r2SCAN with HSE06 band edges predicts that Co2Si on Ga2AsSb(001) (remark: this method failed a lab check: a barrier's change between two contacts on one III–V crystal; this method failed a lab check: a barrier's change between two nitrides or other such compounds on Si or Ge) has an electron barrier height of 0.19 eV and a hole barrier height of 0.22 eV.

r2SCAN+rVV10 with HSE06 band edges gives TaRu (111) (P4/mmm) on Au2O3 (110) (Fdd2) (remark: this method failed a lab check: a barrier's change between two metals on one substrate) an electron barrier height of 1.01 eV and a hole barrier height of 1.50 eV.

r2SCAN with HSE06 band edges gives V2C on top of H-terminated diamond (001) (remark: this method failed its lab check) an electron barrier height of 4.89 eV and a hole barrier height of 0.40 eV.

r2SCAN with hybrid band edges predicts that amorphous Ta0.6Al0.4O1.8N0.2 on a GaN substrate (remark: a learned potential made the glass; this method failed a lab check: barrier for electrons) has a conduction-band offset (Ta0.6Al0.4O1.8N0.2 minus GaN) of 1.331 eV.

r²SCAN predicts that Sc in place of Ti at the interface of TiSi(101) on Si(001) (1.69×10¹⁴ per cm²) (remark: an idealized interface; this method failed its lab check) has a Schottky barrier height for electrons of 0.44 eV and a p-type Schottky barrier height of 0.34 eV.

r2SCAN with HSE06 band edges predicts that Hf5Ga3 on 4H-SiC(000-1) (remark: this method failed its lab check) has an electron barrier height of 1.02 eV and a hole barrier height of 2.12 eV.

r2SCAN+rVV10 with HSE06 band edges predicts that Gd2BiO2 (001) (I4/mmm) on In2S3 (001) (I4_1/amd) (remark: this method failed a lab check: a barrier's change between two metals on one substrate; 4f levels left out) has an electron barrier height of -0.15 eV and a hole barrier height of 2.08 eV.

r2SCAN+rVV10 with HSE06 band edges predicts that CrB (021) (Cmcm) on ZnTiO3 (01-15) (R-3) (remark: this method failed a lab check: a barrier's change between two metals on one substrate) has an electron barrier height of 1.27 eV and a hole barrier height of 3.49 eV.

HSE06 predicts that NiSi(010) film on Si(001) substrate, Nb on the Ni site at the interface (1.69 × 10¹⁴ atoms per square centimeter) (remark: a lone dopant may differ; an idealized interface; the same calculation in r2SCAN failed its lab check) has a Schottky barrier height for electrons of 0.73 eV and a p-type Schottky barrier height of 0.42 eV.

r2SCAN+rVV10 with HSE06 band edges predicts that a Pt (111) coating on corundum-type Al2O3 (0001) has an electron barrier height of 6.22 eV.

r2SCAN+rVV10 with HSE06 band edges predicts that a W (110) contact to single-layer HfS2 (remark: the sheet didn't stay whole; this method failed a lab check: a barrier's change between two contacts, against spectra) has an electron barrier height of 0.487 eV and a hole barrier height of 1.566 eV.

r2SCAN+rVV10 with HSE06 band edges predicts that Rh (111) (Fm-3m) on BaZnOS (010) (Cmcm) (remark: this method failed a lab check: a barrier's change between two metals on one substrate) has an electron barrier height of 0.88 eV and a hole barrier height of 2.50 eV.

r2SCAN+rVV10 with HSE06 band edges predicts that a Bi (0001) coating on SnO2-terminated BaSnO3 (001) has an electron barrier height of 0.13 eV.

r2SCAN+rVV10 with HSE06 band edges predicts that a Rh (111) coating on polar orthorhombic hafnia-type HfO2 (100) has an electron barrier height of 2.46 eV.

r2SCAN with HSE06 band edges gives V3B2 on top of ZnO (10-10) (remark: this method failed its lab check) an electron barrier height of -0.03 eV and a hole barrier height of 2.53 eV.

r2SCAN+rVV10 with HSE06 band edges gives P-3m1 HfTe2(0001) on P63/m Si3N4(0001) (remark: this method failed a lab check: a barrier's change between two metals on one substrate) an electron barrier height of 4.98 eV and a hole barrier height of 0.81 eV.

r2SCAN+rVV10 with HSE06 band edges predicts that P63/mmc Hf(10-10) on P63mc ZnO(10-10) (remark: this method failed a lab check: a barrier's change between two metals on one substrate) has an electron barrier height of -0.11 eV and a hole barrier height of 2.63 eV.

r2SCAN+rVV10 with HSE06 band edges gives a Pt (111) coating on polar orthorhombic hafnia-type HfO2 (210) an electron barrier height of 3.47 eV. Measurements on Pt on HfO2 find a Schottky barrier for electrons of 3.3 eV (film, from band gap minus valence band offset, XPS).

r2SCAN with HSE06 band edges gives LaPd5 on top of Ge (001) (remark: this method failed its lab check) an electron barrier height of 0.54 eV and a hole barrier height of 0.11 eV.

r2SCAN+rVV10 with HSE06 band edges gives a Cu (111) coating on Bi2O3 (−101) an electron barrier height of 1.55 eV.

r2SCAN+rVV10 with HSE06 band edges gives TaN (10-11) (P-62m) on SiGe (110) (F-43m) (remark: this method failed a lab check: a barrier's change between two metals on one substrate) an electron barrier height of 0.53 eV and a hole barrier height of 0.48 eV.

r2SCAN with HSE06 band edges gives TiAl on top of 6H-SiC (0001) (remark: this method failed its lab check) an electron barrier height of 0.65 eV and a hole barrier height of 2.26 eV.

r2SCAN with HSE06 band edges gives MgIr2 on top of InGaAs2 (110) (remark: this method failed its lab check) an electron barrier height of -0.03 eV and a hole barrier height of 0.55 eV.

r2SCAN+rVV10 with HSE06 band edges predicts that WSi2 (110) (I4/mmm) on Na3As (0001) (P6_3/mmc) (remark: this method failed a lab check: a barrier's change between two metals on one substrate) has an electron barrier height of -0.22 eV and a hole barrier height of 0.94 eV.

r2SCAN+rVV10 with HSE06 band edges predicts that a NiAl (110) coating on Pb-terminated PbTiO3 (100) has an electron barrier height of 0.92 eV.

r2SCAN with HSE06 band edges predicts that BeAu on GaN(10-10) (remark: this method failed its lab check) has an electron barrier height of 1.20 eV and a hole barrier height of 1.96 eV.

r2SCAN+rVV10 with HSE06 band edges gives a Re (0001) coating on ZnO (11−20) (remark: the interface didn't stay intact) an electron barrier height of -0.27 eV.

r2SCAN with hybrid band edges gives amorphous Al2Si2O7 on a single-layer MoSe2 substrate (remark: a learned potential made the glass; this method failed its lab check) a conduction-band offset (Al2Si2O7 minus MoSe2) of 2.171 eV and a valence-band offset (MoSe2 minus Al2Si2O7) of 4.585 eV.

r2SCAN+rVV10 with HSE06 band edges gives TaAs2 (20-1) (C2/m) on Li2S (111) (Fm-3m) (remark: this method failed a lab check: a barrier's change between two metals on one substrate) an electron barrier height of 3.30 eV and a hole barrier height of 1.02 eV.

r2SCAN with HSE06 band edges predicts that MoP on top of 3C-SiC (110) (remark: this method failed its lab check) has an electron barrier height of 0.50 eV and a hole barrier height of 1.72 eV.

r2SCAN with HSE06 band edges gives Ta2AlC on top of CdTe (001) (remark: this method failed its lab check) an electron barrier height of 0.51 eV and a hole barrier height of 0.73 eV.

r2SCAN+rVV10 with HSE06 band edges predicts that NbO (100) (Pm-3m) on Si (100) (Fd-3m) (remark: this method failed a lab check: a barrier's change between two metals on one substrate) has an electron barrier height of 0.61 eV and a hole barrier height of 0.51 eV.